DFT results

We ran r2SCAN meta-GGA on orthorhombic Y4Sn3Si in Amm2 and found that its density is 5.88 g/cc and its Fermi-level density of states is 0.52 per eV per atom. When monoclinic tellurium monoiodide in C2/m is calculated with r2SCAN+D4, the density is 5.12 g/cc and the E_compound − E_competing phases is 34 meV/atom. In the lab, TeI (C2/m) shows a density of 5.56 g/cm³ (β, single crystal). When monoclinic RbGaSn2O6 in C2/m is calculated with r2SCAN meta-GGA, the density is 5.67 g/cc, the E_compound − E_competing phases is 20 meV/atom and the E_coh per atom is 4.62 eV/atom. We ran r2SCAN meta-GGA on tetragonal Zr5NiSb9 in P4/n and found that its density is 7.72 g/cc, its E_compound − E_competing phases is 28 meV/atom, its E_coh per atom is 4.37 eV/atom and its Fermi-level density of states is 0.39 per eV per atom. When Mg(CN)2 in P-43m is calculated with r2SCAN meta-GGA, the density is 1.07 g/cc, the E_compound − E_competing phases is 458 meV/atom and the E_coh per atom is 5.45 eV/atom. We ran r2SCAN+rVV10 on K3Tl3Pb2 in R-3m and found that its density is 6.77 g/cc, its E_compound − E_competing phases is 153 meV/atom, its E_coh per atom is 2.09 eV/atom and its Fermi-level density of states is 0.58 per eV per atom. We ran r2SCAN meta-GGA on monoclinic Th2Al2C3 in C2/m and found that its density is 8.30 g/cc, its E_coh per atom is 6.44 eV/atom and its Fermi-level density of states is 0.159 per eV per atom. When Ag2InAlTe4 in I-4 is calculated with r2SCAN+rVV10, the density is 5.66 g/cc, the E_compound − E_competing phases is 0 meV/atom and the E_coh per atom is 3.20 eV/atom. When SrBiI in P21/m is calculated with r2SCAN+rVV10, the density is 6.65 g/cc, the E_coh per atom is 3.35 eV/atom and the Fermi-level density of states is 0.063 per eV per atom. We ran DFT (PBE) on tetragonal Mn2Fe2N in P4/mmm and found that its density is 7.26 g/cc, its E_compound − E_competing phases is 79 meV/atom, its E_coh per atom is 4.67 eV/atom and its Fermi-level density of states is 0.66 per eV per atom. We ran r2SCAN meta-GGA on CsCl-type zirconium nitride and found that its density is 7.72 g/cc, its E_coh per atom is 6.24 eV/atom and its Fermi-level density of states is 0.43 per eV per atom. In experiments on ZrN (cubic, Fm-3m), the density is 7.09 g/cm³ (298 K) and the cohesive energy is 7.51 eV per atom (atomization energy from thermochemical data at 298 K). We ran r2SCAN meta-GGA on trigonal BaBeGeO4 in P3 and found that its density is 4.60 g/cc and its E_coh per atom is 5.57 eV/atom. When orthorhombic Cu2Ni4Si3S9 in Imm2 is calculated with DFT (PBEsol), the density is 4.18 g/cc and the Fermi-level density of states is 0.54 per eV per atom. When Mo2Al in I4/mmm is calculated with r2SCAN meta-GGA, the density is 7.85 g/cc, the E_coh per atom is 5.12 eV/atom and the Fermi-level density of states is 0.88 per eV per atom. We ran r2SCAN+rVV10 on trigonal AcAlI in P-3m1 and found that its density is 5.84 g/cc, its E_compound − E_competing phases is -11 meV/atom, its E_coh per atom is 4.11 eV/atom and its Fermi-level density of states is 0.32 per eV per atom. When CsC8 in P6/mmm is calculated with r2SCAN meta-GGA, the density is 2.96 g/cc, the E_compound − E_competing phases is -20 meV/atom, the E_coh per atom is 6.92 eV/atom and the Fermi-level density of states is 0.21 per eV per atom. We ran DFT (PBEsol) on hexagonal LiYPd2P2 in P6_3/mmc and found that its density is 6.63 g/cc and its Fermi-level density of states is 0.39 per eV per atom. We ran r2SCAN meta-GGA on tetragonal KTa2O5 in I4_1/amd and found that its density is 8.06 g/cc, its E_compound − E_competing phases is 77 meV/atom, its E_coh per atom is 6.73 eV/atom and its Fermi-level density of states is 0.10 per eV per atom. When hexagonal NaNbTe2 in P6_3/mmc is calculated with r2SCAN+rVV10, the density is 6.15 g/cc, the E_compound − E_competing phases is -1 meV/atom and the E_coh per atom is 3.99 eV/atom. We ran optB86b-vdW on 2H-WSe2 in P63/mmc and found that its density is 9.17 g/cc and its E_compound − E_competing phases is -553 meV/atom. In the lab, it shows a density of 9.2 g/cm³ (hexagonal, 298 K). When Nb5W in P-3m1 is calculated with r2SCAN meta-GGA, the density is 10.22 g/cc, the E_compound − E_competing phases is 4 meV/atom, the E_coh per atom is 6.70 eV/atom and the Fermi-level density of states is 1.12 per eV per atom. When orthorhombic SrZnF4 in Cmc2_1 is calculated with r2SCAN meta-GGA, the density is 4.64 g/cc, the E_compound − E_competing phases is 15 meV/atom and the E_coh per atom is 4.53 eV/atom. We ran r2SCAN meta-GGA on YTi2O5F in Pmc21 and found that its density is 4.29 g/cc, its E_compound − E_competing phases is 82 meV/atom and its E_coh per atom is 6.72 eV/atom. When rhombohedral TbTa4C5 in R-3m is calculated with r2SCAN meta-GGA, the density is 13.16 g/cc, the E_compound − E_competing phases is -3 meV/atom and the Fermi-level density of states is 0.26 per eV per atom.